Computed values

a (11-20)-oriented hexagonal Y2PtAs2 surface (space group P63mc) (8.5 Å thick) was studied in HSE, where its calculated minimum direct band gap equals 0.405 eV.
Pd_Au in orthorhombic V5Au (space group Cmmm) (substitution level 1/4) was studied in TM (remark: doubtful: it includes the strain energy of another functional's geometry), where its substitution energy E_sub equals -0.36 eV.
Within r2SCAN+rVV10, Pb substituting for In in Zn2In3AlO8 (space group R-3m) (1 in 6) (remark: doubtful) is found to have a total spin moment m_s of the cell of 0.125 μB and a maximum site-projected spin moment of 0.025 μB.
Within HSE, a (001)-oriented orthorhombic LaSn surface (space group Cmcm) (8.8 Å thick) (remark: doubtful: it includes the strain energy of another functional's geometry) is found to have a specific surface energy of 0.83 J/m².
Within HSE, Sc_Nb in CuAu-type NbIr (substitution level 1/16) is found to have a substitution energy E_sub of -0.36 eV.
Within GGA-PBEsol, neutral H_i in cubic perovskite CsFeF3 (35-atom host supercell) is found to have a density of states N(E) averaged over approximately E_F ± 0.4 eV of 0.647 states/eV per atom, a DOS spin polarization near E_F of -100 %, a total spin moment m_s of the cell of 29 μB and a maximum site-projected spin moment of 3.554 μB.
Ge substituting for In (next to 2 As and 2 P) in In5GaP4As2 (space group P-4m2) (1 in 10) was studied in DFT-LDA (remark: doubtful: it includes the strain energy of another functional's geometry), where its substitution energy E_sub equals 1.06 eV.
The (10-10) surface of Cs2PtF6 (space group P-3m1) (10.7 Å film) was studied in HSE, where its EA equals 1.96 eV.
AlIn5Ga2Te2Se6 (space group Pm) was studied in r2SCAN+D3(BJ), where its orientationally averaged effective hole mass (harmonic average) equals 0.270 m₀.
Al_Fe in rhombohedral Ba3FeO4 (space group R-3c) (substitution level 1/4) was studied in GGA-PBEsol, where its maximum site-projected spin moment equals 2.897 μB.
Within r2SCAN+rVV10, the (11-20) surface of FrLuSe2 (space group R-3m) (10.3 Å film) is found to have a specific surface energy of 0.62 J/m².
a (110)-oriented tetragonal V4Rh5 surface (space group I4/mmm) (11.3 Å thick) was studied in r2SCAN+D3(BJ), where its specific surface energy equals 3.23 J/m².
Neutral C_i in cubic Ti3AuH3 (space group Pm-3n) (28-atom host supercell) was studied in r²SCAN, where its density of states N(E) averaged over approximately E_F ± 0.4 eV equals 0.474 states/eV per atom.
cubic Ti3Sb (space group Pm-3m) was studied in GGA-PBEsol, where its lattice parameter a equals 4.101 Å, its crystallographic density D_x equals 6.391 g/cc, its average nearest-neighbour interatomic distance equals 2.900 Å and its shortest interatomic distance equals 2.900 Å.
Within HSE06+D3, trigonal Mg2Ga2S2Se3 (space group P-3m1) is found to have a calculated band gap of 1.67 eV.
Within GGA-PBEsol, hexagonal TiNi2 (space group P63/mmc) is found to have a V/N of 12.1 Å^3/atom.
hexagonal ordered AlP0.5As0.5 (space group P-6m2) was studied in PBEsol+D3(BJ) (remark: doubtful: it includes the strain energy of another functional's geometry), where its formation energy equals -0.33 eV atom⁻¹.
a (11-20)-oriented rhombohedral Si4C surface (space group R-3m) (5.2 Å thick) was studied in AM05 (remark: doubtful), where its E_vac − E_F equals 4.63 eV.
Within HSE, neutral Mg_Rh in tetragonal MgRh2PdB (space group P4/mmm) (30-atom host supercell) is found to have a density of states N(E) averaged over approximately E_F ± 0.4 eV of 0.426 states/eV per atom.
S_Te in trigonal ordered Hg0.25Zn0.75Se0.75Te0.25 (space group P3m1) (substitution level 1/4) was studied in r²SCAN, where its calculated highest occupied to lowest unoccupied eigenvalue gap equals 0.151 eV.
Within SG4, neutral N_i in cubic MgHfPtZn (space group F-43m) (32-atom host supercell) is found to have a density of states N(E) averaged over approximately E_F ± 0.4 eV of 0.357 states/eV per atom.
Nb_W in tetragonal WVO4 (space group P-421m) (25% Nb substitution) was studied in HSE, where its maximum site-projected spin moment equals 1.859 μB.
Nb4W3 (space group Cm) was studied in PET-OMAD-S (machine-learned potential) (remark: without LO-TO splitting), where its ω_max(Γ) equals 233 cm^-1.
Within GGA-PBEsol, neutral Vac_Si in orthorhombic Co3NiSiGe (space group Pmn21) (24-atom simulation cell, with respect to the elemental phases) is found to have a defect formation energy of 3.12 eV.